First-principles data

Co3Al2B2 (Cmmm), (101) surface
functional: r²SCAN+rVV10
work function: 5.00 eV

orthorhombic intermetallic SrCaCu (Cmcm, No. 63)
functional: r²SCAN+rVV10
magnetic moment: 0.00 μB/atom

cubic copper germanide (Cu7Ge) (Fm-3m, No. 225), Cl in an interstitial position
functional: DFT-r2SCAN
volume that one added Cl atom takes up: 30.2 Å³
change of the cell's net moment with one Cl atom added: 0.00 μB

rhombohedral RbSbF6 (R-3, No. 148)
functional: G₀W₀@r²SCAN
calculated band gap by G0W0: 10.47 eV

Y3SbO6 (R3)
functional: DFT-r2SCAN
volume: 15.4 Å³/atom

monoclinic tantalum niobium carbide (Ta2Nb3C4) (C2/m, No. 12), (31-2) face, sites: 1
functional: RPA, on RPBE's structures
adsorption energy of H in the RPA: -0.54 eV

orthorhombic potassium tantalum selenide (K3TaSe4) (Pnma, No. 62)
functional: DFT-HSE06
calculated band gap: 3.05 eV

orthorhombic strontium gallium phosphide (Sr3GaP3) (Cmce, No. 64)
functional: r²SCAN+rVV10
bulk modulus: 53 GPa

orthorhombic intermetallic IrCuGa2 (Cmme, No. 67)
functional: DFT-r2SCAN
shear modulus: 79 GPa
Young's modulus: 207 GPa

triclinic iridium molybdenum nitride (Ir7MoN16) (P1, No. 1)
functional: DFT-r2SCAN
remark: the magnetic order is undecided
magnetic moment: 0.04 μB/atom

Co2AsTe2 (P63/mmc)
functional: r²SCAN+rVV10
shear modulus: 30 GPa
Young's modulus: 77 GPa

tetragonal calcium lanthanum silver fluoride (Ca2LaAgF8) (I4/mmm, No. 139), Ca-site Na
functional: the study of a defect (r²SCAN, along one configuration coordinate)
defect's Huang-Rhys factor: 38.1
room-temperature width of the acceptor's emission band: 0.783 eV